r2SCAN ΔSCF on r2SCAN+rVV10 geometries run on bare Rh(111) surface, surface Rh atom (bonded to H and 9 Rh, and to Si of the adsorbate; 0.1 Å above the adsorbate-free surface's top heavy atom; one of 2 alike) beside reacted SiH2(NMe2)2 (split into C4H12N2Si (on Rh) and 2 × H (on Rh)), surface coverage 1.01 nm⁻² (remark: its lab check passed, but had no case like this; other products may be lower) finished: binding energy Eb of the rhodium 3d5/2 level with respect to the Fermi energy after calibration to one experimental line = 307.07 eV, Rh 3d5/2 core-level shift with respect to the substrate line = -0.15 eV, Rh 3d5/2 CLS in the initial-state approximation, relative to the substrate peak = -0.44 eV, Rh 3d5/2 core-level shift from the substrate line (final-state part only) = 0.29 eV